Simulation summary

Task: estimate the r2SCAN+rVV10 result for Au2S3Si in P-1.
Answer: crystal density 5.79 g/cc, energy above the lowest-energy combination of other phases 55 meV atom⁻¹ and atomization energy per atom 3.96 eV per atom

Q: What does r2SCAN+rVV10 give for Cs3AgTe in Pnma?
A: The crystal density is 4.15 g/cc, the energy above the lowest-energy combination of other phases is 113 meV atom⁻¹ and the atomization energy per atom is 2.24 eV per atom.

Task: estimate the DFT-r2SCAN result for Mn2Fe3NiSi2 in P42/nnm.
Answer: crystal density 7.37 g/cc, energy above the lowest-energy combination of other phases 99 meV atom⁻¹, atomization energy per atom 4.54 eV per atom and DOS at EF 0.51 per eV per atom

Task: estimate the DFT-r2SCAN result for CaO in P63/mmc.
Answer: crystal density 3.38 g/cc, energy above the lowest-energy combination of other phases 70 meV atom⁻¹ and atomization energy per atom 5.61 eV per atom
In experiments on CaO (Fm-3m), the cohesive energy is 5.5 eV per atom (from formation heats). In experiments on CaO (lime, cubic, Fm-3m), the density is 3.32 g/cm³.

Q: What does DFT-r2SCAN give for CaKO9V3 in P-6c2?
A: The crystal density is 2.57 g/cc and the atomization energy per atom is 5.72 eV per atom.

Q: What does DFT-r2SCAN give for Al4O12Sr7Te in P4/mmm?
A: The crystal density is 5.04 g/cc, the energy above the lowest-energy combination of other phases is 49 meV atom⁻¹ and the atomization energy per atom is 5.70 eV per atom.

Task: estimate the DFT-r2SCAN result for Sr2Ca3O(O2)4 in C2/m.
Answer: crystal density 3.88 g/cc, energy above the lowest-energy combination of other phases 58 meV atom⁻¹ and atomization energy per atom 4.76 eV per atom

Q: What does DFT-r2SCAN give for IrLaO in Cmcm?
A: The crystal density is 9.71 g/cc, the energy above the lowest-energy combination of other phases is 382 meV atom⁻¹, the atomization energy per atom is 6.56 eV per atom and the DOS at EF is 0.34 per eV per atom.

Q: What does DFT-r2SCAN give for Hf2NbSb2 in P4/nmm?
A: The crystal density is 10.58 g/cc, the atomization energy per atom is 5.34 eV per atom and the DOS at EF is 0.307 per eV per atom.

Task: estimate the DFT-r2SCAN result for KPt63 in Fm-3m.
Answer: crystal density 20.78 g/cc, energy above the lowest-energy combination of other phases 52 meV atom⁻¹, atomization energy per atom 5.57 eV per atom and DOS at EF 1.65 per eV per atom

Q: What does DFT-r2SCAN give for LuCoSi in Pnma?
A: The crystal density is 9.24 g/cc, the energy above the lowest-energy combination of other phases is -25 meV atom⁻¹, the atomization energy per atom is 5.29 eV per atom and the DOS at EF is 0.58 per eV per atom.

Task: estimate the DFT-r2SCAN result for In8MoOP15Sn3Zn4 in Pm.
Answer: crystal density 4.64 g/cc, energy above the lowest-energy combination of other phases 128 meV atom⁻¹ and atomization energy per atom 3.25 eV per atom

Task: estimate the r2SCAN+rVV10 result for Bi8CsW44Zr8 in P4/mmm.
Answer: crystal density 14.22 g/cc, energy above the lowest-energy combination of other phases 96 meV atom⁻¹, atomization energy per atom 7.23 eV per atom and DOS at EF 0.36 per eV per atom

Q: What does r2SCAN+rVV10 give for SbScSe4Tl2 in R-3m?
A: The crystal density is 6.83 g/cc, the energy above the lowest-energy combination of other phases is 15 meV atom⁻¹ and the atomization energy per atom is 3.71 eV per atom.

Q: What does DFT-r2SCAN give for Hf4NaP7U2 in C2/m?
A: The crystal density is 8.59 g/cc, the energy above the lowest-energy combination of other phases is 6 meV atom⁻¹, the atomization energy per atom is 5.66 eV per atom and the DOS at EF is 0.44 per eV per atom.

Task: estimate the DFT-r2SCAN result for AsHf2IrPdSn in R3m.
Answer: crystal density 11.76 g/cc, energy above the lowest-energy combination of other phases 43 meV atom⁻¹ and atomization energy per atom 5.89 eV per atom